Q: What does MACE-MPA-0+D3(BJ) (machine-learned potential) give for SrRuTeO6 [P-31c]?
A: The volume is 14.5 Å³/atom.

Q: What does CHGNet 0.3.0 (machine-learned potential) give for MgMoF6 [P-31c] (+1.6% (0001) biaxial strain)?
A: The volume is 14.1 Å³/atom.

Q: What does PET-OMat-S (machine-learned potential) give for Ti3NbMn4 [Pmmm]?
A: The formation energy is -0.26 eV/atom.

Q: What does r2SCAN give for Bi2TeO6 [Cmce] (+1% uniaxial deformation along [010])?
A: The volume is 13.5 Å³/atom.